First-principles data

With r2SCAN+rVV10, we obtain for trigonal HgSe<sub>7</sub> in P3<sub>1</sub>21 a bulk modulus of 22 GPa.
With r2SCAN, we obtain for cubic calcium polonide (CaPo) in Fm-3m (temperature: 300) a lattice thermal conductivity along c at 300 K by the Boltzmann equation in r2SCAN of 7.99 W/(m K).
As measured, CuTe (Pmmn) has a cohesive energy of 578 kJ/mol (heats of formation). As measured, CuTe (orthorhombic, Pmmn) has a density of 7.09 g/cm³ (298 K). With r2SCAN+rVV10, we obtain for CuTe in P4/nmm a density of 7.00 g/cm³, an energy above competing phases of -2 meV/atom, a cohesive energy of 3.39 eV/atom and a states at Fermi level of 0.51 per eV per atom.
Calculations on monoclinic BaO<sub>7</sub>SnV<sub>2</sub> in Pc with r2SCAN+rVV10 yield a calculated band gap of 2.50 eV.
With PBEsol, we obtain for monoclinic Ge<sub>2</sub>Pt<sub>3</sub> in C2/m a shear modulus of 32 GPa and a Young's modulus of 91 GPa.
Calculations on orthorhombic HO<sub>2</sub>Ru in Pmn2<sub>1</sub> with r2SCAN yield a gain of a non-collinear order over the lowest collinear one of 0.0 meV per magnetic atom, a gain of a non-collinear order with the crystal held of 0.0 meV per magnetic atom, a gain of a non-coplanar order over the lowest flat or collinear one of 0.0 meV per magnetic atom, a gain of the lowest order found, collinear or not, over the try's own of 0.0 meV per magnetic atom, a net moment per magnetic atom with spins free to turn of 1.00 μB and a magnetisation with spins free to turn of 0.35 T.
Calculations on the (11-20) surface of rhombohedral Ga<sub>3</sub>HN<sub>3</sub>Na in R3m with r2SCAN yield a surface energy of 1.53 J/m2.
Calculations on LuB3O6 in P63/mmc with HSE06 yield an electronic permittivity of 2.21, a lowest optical vibration at Γ of 18 cm⁻¹ and a highest vibration at Γ, with the longitudinal shift of 1541 cm⁻¹.
With r2SCAN, we obtain for hexagonal B<sub>6</sub>MgScTi in P6/mmm a bulk modulus of 195 GPa.
Calculations on 3R-CuLaO<sub>2</sub> (temperature: 300) with Boltzmann equation in r2SCAN yield a mean lattice thermal conductivity at 300 K by the Boltzmann equation in r2SCAN of 14.96 W/(m K), a lattice thermal conductivity in its worst direction at 300 K by the Boltzmann equation in r2SCAN of 12.43 W/(m K), a ratio of the best direction's lattice thermal conductivity to the worst's at 300 K by the Boltzmann equation in r2SCAN of 1.61, a mean width of the phonons, as a share of their frequency, at 300 K by the Boltzmann equation in r2SCAN of 2.57 % and a share of the lattice thermal conductivity that is tunnelling between modes at 300 K by the Boltzmann equation in r2SCAN of 0.99 %.
With r2SCAN, we obtain for tetragonal Bi<sub>2</sub>Ca<sub>3</sub>O<sub>8</sub> in I4<sub>1</sub>/a a volume of 14.4 Å³/atom.
Calculations on the (010) surface of Hf2TaAl in Cmcm with r2SCAN yield a surface energy of 2.19 J/m2.
With r2SCAN, we obtain for Cu2Mn3S4 in Cc a volume of 18.9 Å³/atom.
With PBEsol, we obtain for the (1 0 0) surface of orthorhombic FO<sub>4</sub>Ti<sub>3</sub> in Cmcm a surface energy of 0.70 J/m2.
With r2SCAN, we obtain for Ta2Tc5Ge2 in P3m1 an energy of formation of -0.33 eV/atom.
Calculations on the (1 0 1) surface of tetragonal Al<sub>4</sub>BaCu<sub>4</sub> in I4/mmm with r2SCAN yield a surface energy of 0.99 J/m2.